Computed values

At the rev-vdW-DF2 level, the (001) surface of Y2SnTe4 (C2/m) (20.3 Å film) (remark: doubtful: it includes the strain energy of another functional's geometry) shows a surface energy of 1.0 J/m^2.